DFT results

- strontium palladium silicide Sr₂Pd₆Si (space group R3̄m), (101̄1) surface: RPBE E_ads(O) from RPBE 0.37 eV, ΔE_ads(CO) at the RPBE level -1.45 eV, RPBE adsorption energy difference ΔE_O − ΔE_CO 1.82 eV
- Pd7PtIn2Al2 (space group Pm): RPBE (remark: +1.57 eV on another face) E_ads(O) from RPBE 0.46 eV
- intermetallic LiNi₅Sn₃ (101̄0) (space group P6₃/mcm): RPBE E_ads(O) from RPBE -0.08 eV
- intermetallic V₃Ni₁₃Cu₂ (010) (space group Cmmm): RPBE E_ads(O) from RPBE -0.05 eV, ΔE_ads(CO) at the RPBE level -1.49 eV, RPBE adsorption energy difference ΔE_O − ΔE_CO 1.44 eV
- intermetallic Pt₅SnBi (001) (space group I4/mmm): RPBE E_ads(O) from RPBE 1.79 eV, ΔE_ads(OH) at the RPBE level 0.75 eV, RPBE adsorption energy difference ΔE_O − ΔE_OH 1.05 eV
- intermetallic Ir₂Cu₃ (0001) (space group P3̄m1), slab: large: RPBE E_ads(O) from RPBE 0.71 eV, ΔE_ads(CO) at the RPBE level -0.60 eV, RPBE adsorption energy difference ΔE_O − ΔE_CO 1.31 eV
- intermetallic OsIr₂ (0001) (space group P3₁12): RPBE E_ads(O) from RPBE 0.58 eV, E_ads(N) from RPBE -0.26 eV, RPBE adsorption energy difference E_ads(N) − E_ads(O) -0.84 eV
- Ta₂Si₂N₅ (0001) (space group P6₃/mmc), slab: large: RPBE E_ads(O) from RPBE 3.21 eV
- TiGa3 (space group Pm-3m), (111) surface: RPBE E_ads(O) from RPBE -0.06 eV, ΔE_ads(H₂O) at the RPBE level -0.26 eV, RPBE adsorption energy difference ΔE_O − ΔE_H₂O 0.20 eV
- KPd₄Se₂Br₄ (001) (space group P4̄2m), slab: large: RPBE (remark: relaxed again to a volume 11% larger than its try's) E_ads(O) from RPBE 3.45 eV
- intermetallic Pd₃Cu₁₉Ag₂Au₁₂ (001) (space group C2/m), slab: large: RPBE E_ads(O) from RPBE 2.71 eV, ΔE_ads(OOH) at the RPBE level 4.34 eV, RPBE adsorption energy difference ΔE_O − ΔE_OOH -1.63 eV
- intermetallic Fe₂Rh₃Al (011̄2) (space group P3̄m1), slab: large: RPBE E_ads(O) from RPBE -0.13 eV
- gallium aluminum carbide Ga₂Al₂C (space group R3̄m), (011̄5) surface: RPBE E_ads(O) from RPBE -0.90 eV
- Ba₂Sr₂NiFeMo₂O₁₂ (0001) (space group R3̄m): RPBE E_ads(O) from RPBE 0.57 eV
- vanadium cobalt boride V₃Co₂B₄ (space group Immm), (010) surface: RPBE E_ads(O) from RPBE -0.65 eV, ΔE_ads(CO) at the RPBE level -1.62 eV, RPBE adsorption energy difference ΔE_O − ΔE_CO 0.97 eV
- intermetallic Mg₂Ag₇Ga₃ (0001) (space group P3̄m1): RPBE (remark: relaxed again to a volume 8% larger than its try's) E_ads(O) from RPBE 0.79 eV, ΔE_ads(CO) at the RPBE level -0.24 eV, RPBE adsorption energy difference ΔE_O − ΔE_CO 1.04 eV
- intermetallic Pd₂Cu₃Hg₂ (001) (space group I4mm): RPBE E_ads(O) from RPBE 1.11 eV, ΔE_ads(OOH) at the RPBE level 3.80 eV, RPBE adsorption energy difference ΔE_O − ΔE_OOH -2.69 eV
- Mn4Rh6CuAuIn4 (space group P21), (001) surface, slab: large: RPBE E_ads(O) from RPBE 0.34 eV, ΔE_ads(CO) at the RPBE level -0.64 eV, RPBE adsorption energy difference ΔE_O − ΔE_CO 0.99 eV
- intermetallic Fe₁₃Ir₃ (110) (space group P4/mmm): RPBE E_ads(O) from RPBE -0.80 eV, E_ads(N) from RPBE -0.90 eV, RPBE adsorption energy difference E_ads(N) − E_ads(O) -0.10 eV
- intermetallic PtZn₂ (311) (space group Cmmm), slab: large: RPBE E_ads(O) from RPBE 0.55 eV, ΔE_ads(CO) at the RPBE level -0.90 eV, RPBE adsorption energy difference ΔE_O − ΔE_CO 1.45 eV
- Mg₂Cr₈Ir₄Pd₉Ag (001) (space group P4/mmm): RPBE E_ads(O) from RPBE 0.37 eV, ΔE_ads(CO) at the RPBE level -1.04 eV, RPBE adsorption energy difference ΔE_O − ΔE_CO 1.41 eV
- intermetallic MnRh₃IrGa₃ (110) (space group Fd3̄m), slab: large: RPBE E_ads(O) from RPBE 0.40 eV
- palladium copper nitride PdCu₃N (space group Pm3̄m), (100) surface: RPBE E_ads(O) from RPBE 1.02 eV, ΔE_ads(CO) at the RPBE level -1.29 eV, RPBE adsorption energy difference ΔE_O − ΔE_CO 2.32 eV
- Mn2Co2GeSi (space group P1), (101) surface: RPBE E_ads(O) from RPBE -0.45 eV, E_ads(C) from RPBE 1.64 eV, RPBE adsorption energy difference E_ads(C) − E_ads(O) 2.08 eV
- lanthanum copper oxide LaCu₃O₄ (space group Pm3̄n), (110) surface: RPBE E_ads(O) from RPBE 2.26 eV, E_ads(Cl) from RPBE -0.28 eV, RPBE adsorption energy difference E_ads(O) − E_ads(Cl) 2.54 eV
- CrMn4Si2 (space group Ibam), (110) surface: RPBE E_ads(O) from RPBE -0.88 eV, E_ads(C) from RPBE 1.51 eV, RPBE adsorption energy difference E_ads(C) − E_ads(O) 2.39 eV
- iridium germanide Ir₂Ge₃ (space group P6₃/mmc), (0001) surface, slab: large: RPBE E_ads(O) from RPBE 1.14 eV
- intermetallic Ba₂Hg₅In (001) (space group Pmmn): RPBE (remark: relaxed again to a volume 10% larger than its try's) E_ads(O) from RPBE -0.22 eV, ΔE_ads(CO) at the RPBE level -0.31 eV, RPBE adsorption energy difference ΔE_O − ΔE_CO 0.08 eV
- NbGa3 (space group I4/mmm), (112) surface: RPBE E_ads(O) from RPBE -0.47 eV, ΔE_ads(CO) at the RPBE level -1.71 eV, RPBE adsorption energy difference ΔE_O − ΔE_CO 1.24 eV
- intermetallic K₂Pt₂In (100) (space group Immm): RPBE (remark: relaxed again to a volume 11% larger than its try's) E_ads(O) from RPBE 0.94 eV, ΔE_ads(CO) at the RPBE level -1.20 eV, RPBE adsorption energy difference ΔE_O − ΔE_CO 2.15 eV
- intermetallic Co₃Pt₇Ga₂ (132) (space group Immm), slab: large: RPBE E_ads(O) from RPBE 0.71 eV
- intermetallic Pd₂Cu₈AgAu₁₃ (001) (space group P4mm), slab: large: RPBE E_ads(O) from RPBE 2.66 eV, ΔE_ads(OOH) at the RPBE level 4.30 eV, RPBE adsorption energy difference ΔE_O − ΔE_OOH -1.64 eV